DFT (r2SCAN) gives the B-N interstitial pair in cubic copper (Cu) (space group Fm$\bar{3}$m, No. 225) (cell with 108 lattice sites, solute–solute distance 3.85 Å, 1 bridging host atom, B 6-fold and N 6-fold coordinated to Cu) (remark: not checked against measurements; the lone B has another site of nearly the same energy) a binding energy (positive for attraction) of 0.161 eV.
RPBE on rescaled r2SCAN geometries gives interstitial O paired with W substituting for Al in cubic aluminum (Al) (space group Fm$\bar{3}$m, No. 225) (108-site supercell, pair separation 3.44 Å, 2 common host neighbors, O coordinated by 4 Al) (remark: not checked against measurements; takes r2SCAN's k-mesh correction, which is too large for this functional; may not be converged with the k-mesh) a binding energy (positive for attraction) of 0.036 eV.